* Sr3Al2Si2 (Immm), (001) surface plane: RPBE (remark: on (001), next to Si and Sr) Ea(H2(g) dissociative adsorption, RPBE) 0.39 eV, RPBE energy of the H2 dissociation transition state relative to the gas-phase molecule and clean surface 0.39 eV, RPBE energy of H2 fragments coadsorbed on neighboring sites 0.03 eV